DFT results

PBEsol on r2SCAN+rVV10 geometries predicts that a free-standing (-111) film of 6 cation layers cut from monoclinic (P21/c) Hf0.5Zr0.5O2 (Hf and Zr in alternate planes, bare, doped with 1 Ba for Hf and 1 O vacancy per 44 Å² cell, dopants in the second cation layer) (remark: the same calculation in r2SCAN+rVV10 missed its lab check) has a barium segregation energy from the film interior, negative if favorable of -0.302 eV per Ba.